DFT results

transition-state theory on optB88-vdW//r2SCAN+rVV10 run on W(110) with a (2×1) overlayer of 0.5 ML O in threefold hollow sites, reaction HfCl4 → HfCl3* + Cl* at a full inhibitor layer of aniline (bound by aniline → C6H6N* + ½ H2; 3.5 per nm²), cell footprint 1.70 nm², gas pressure set to 10 Pa (remark: not checked against measurements; the top may be a constrained point on the way into the layer; with estimated vibrations) finished: log10 of the rate constant of the reaction from the adsorbed state in s⁻¹ (250 °C) = -3.1
transition-state theory on ωB97M-V//r2SCAN+rVV10 run on methylated amorphous SiO2 (a model of SiOCH), with 2.8 Si-CH3 and 1.4 OH per nm², reaction O-[C3H9Si]* + Cu(dmap)2 → O-Cu(dmap)* + [C3H9Si]dmap (Cu(dmap)2 = bis(1-dimethylamino-2-propoxo)copper) at a full inhibitor layer of (dimethylamino)trimethylsilane (bound by SiMe3(NMe2) + H* → SiC3H9* + C2H7N; 0.7 per nm²), 1.45 nm² cell, gas at 10 Pa (remark: not checked against measurements; one patch of a glass that a learned potential made; the slab may have a lower form; with estimated vibrations) finished: log10 of the rate constant of the reaction from the adsorbed state in s⁻¹ (250 °C) = -1.1
transition-state theory on rev-vdW-DF2//r2SCAN+rVV10 run on a-HfO₂ (F coverage: 6.7 nm⁻²), reaction Ru(EtCp)2 → Ru(EtCp)* + EtCp* (Ru(EtCp)2 = bis(ethylcyclopentadienyl)ruthenium) at a full inhibitor layer of aniline (bound by aniline → aniline*; 3.3 per nm²), cell footprint 1.19 nm², gas pressure set to 10 Pa (remark: not checked against measurements; from a constrained structure, not a true saddle; one patch of a glass that a learned potential made; the slab has a lower form; with estimated vibrations) finished: log10 of the rate constant of the reaction from the adsorbed state in s⁻¹ (250 °C) = -31.0
transition-state theory on optB88-vdW//r2SCAN+rVV10 run on clean Ru(10-10) surface, reaction Ru(EtCp)2 → Ru(EtCp)* + EtCp* (Ru(EtCp)2 = bis(ethylcyclopentadienyl)ruthenium), cell footprint 0.92 nm², gas pressure set to 10 Pa (remark: r2SCAN+rVV10 missed its lab check on sticking probabilities; a higher saddle may lie on the way; crowded by its periodic images; its electronic state is in doubt; r2SCAN+rVV10's magnetism here may be an artefact; the adsorbed molecule has a nearly broken bond; the saddle may be that of another motion; with estimated vibrations) finished: log10 of the rate constant of the reaction from the adsorbed state in s⁻¹ (250 °C) = 6.8